Computed values

Within r2SCAN+D3(BJ)+SOC, the neutral tin vacancy (VSn) in Pt6PdSn (No. 123) (32-atom simulation cell, with respect to the elemental phases) is found to have an E_form of 2.39 eV. The neutral indium self-interstitial (In_i) in BaMg4In8 (No. 12) (26-atom simulation cell, with respect to the elemental phases) was studied in HSE (remark: doubtful: it includes the strain energy of another functional's geometry), where its E_form equals 1.81 eV. The neutral carbon vacancy (VC) (site 3 of 3) in Zr2Nb2C3 (No. 160) (28-atom simulation cell, with respect to the elemental phases) was studied in PET-OMat-S (machine-learned potential), where its E_form equals 1.58 eV. The neutral strontium vacancy (VSr) in SrHfZr2N4 (No. 160) (32-atom simulation cell, with respect to the elemental phases) was studied in OFR2 (remark: doubtful: it includes the strain energy of another functional's geometry), where its E_form equals 1.26 eV. Within r2SCAN+D3(BJ)+SOC, the neutral carbon vacancy (VC) (site 1 of 2) in Hf5C3Sn2 (No. 2) (30-atom simulation cell, with respect to the elemental phases) (remark: doubtful: it includes the strain energy of another functional's geometry) is found to have an E_form of 3.59 eV. The neutral zinc vacancy (VZn) in Sc2Zn2O5 (No. 164) (36-atom simulation cell, with respect to the elemental phases) was studied in r2SCAN+D3(BJ), where its E_form equals 5.50 eV. The neutral antimony vacancy (VSb) (site 2 of 2) in Al4PAsSb2 (No. 82) (40-atom simulation cell, with respect to the elemental phases) was studied in MACE-MPA-0 (machine-learned potential), where its E_form equals 2.84 eV. The neutral sodium vacancy (VNa) (site 2 of 3) in Na5NpO6 (No. 12) (36-atom simulation cell, with respect to the elemental phases) was studied in PET-OMat-S (machine-learned potential), where its E_form equals 3.41 eV.